ordered Ba0.5Sr0.5ZrO3 in P4/mmm was studied in LDA, where its ΔE_f equals -3.66 eV/atom.

Within PBEsol, Cu2CdSn in P-6m2 (ε_biax = +1.2% in the (11-20) plane) is found to have a density of states within about 0.2 eV of the Fermi energy of 0.433 states/eV per atom, an average Fermi velocity of 9.885 10⁵ m/s and an average in-plane stress (σ_xx + σ_yy)/2 (tensile > 0) of 0.535 GPa.

Within r2SCAN, a freestanding sheet of MnCl2 (remark: not the ground state) is found to have a calculated band-gap energy of 2.93 eV.

Within LDA, GeSi4C in P3m1 (ε_biax = +2% in the (0001) plane) is found to have a calculated band-gap energy of 0.00 eV.